Simulation summary

rev-vdW-DF2 predicts that rhombohedral GeBiGaS4 (space group R3m) (at the lattice parameters of GeBiSbS4) has a mean nearest-neighbor separation of 2.608 Å and a mean distance d_avg of the 6 nearest atoms from the Ga site of 2.621 Å.

PBEsol predicts that triclinic Ag2H6SeSO10 (space group P1) (at the lattice parameters of Na2H6SeSO10) has a mean nearest-neighbor separation of 1.354 Å and a mean distance d_avg of the 6 nearest atoms from the Ag site of 2.478 Å.

r2SCAN predicts that cubic SrCaSnZrO6 (space group F-43m) (remark: doubtful) has a mean nearest-neighbor separation of 2.204 Å, a cell length a of 8.175 Å and a mean distance d_avg of the 6 nearest atoms from the Sn site of 2.029 Å.

PBEsol predicts that Zr2AlN (space group P63/mmc) (+2.4% biaxial strain in the (0001) plane, other dimensions held) has a mean nearest-neighbor separation of 2.461 Å, a shortest Zr nearest-neighbour distance of 2.277 Å and a maximum distance from Zr to its first-shell neighbors of 2.277 Å.

PBEsol gives a sheet of NbSe2 a mean nearest-neighbor separation of 2.586 Å, a geometric thickness (center to center of the outermost atoms) of 3.341 Å, a cell length a of 3.420 Å and a mean distance d_avg of the 3 nearest atoms from the Se site of 2.586 Å.

PBEsol predicts that tetragonal TiZrO4 (space group P-4m2) (at the lattice parameters of HfZrO4) has a mean nearest-neighbor separation of 2.006 Å and a mean distance d_avg of the 4 nearest atoms from the Ti site of 1.980 Å.

PBEsol gives tetragonal YSc2Ga2N5 (space group I4mm) (at the lattice parameters of YSc2In2N5) a mean nearest-neighbor separation of 2.129 Å and a mean distance d_avg of the 6 nearest atoms from the Ga site of 2.322 Å.

PBEsol gives rutile-type CaBr2 (space group P42/mnm) (+2% uniaxial strain along [110], other dimensions held) a mean nearest-neighbor separation of 2.879 Å, a shortest Ca nearest-neighbour distance of 2.867 Å and a maximum distance from Ca to its first-shell neighbors of 2.941 Å.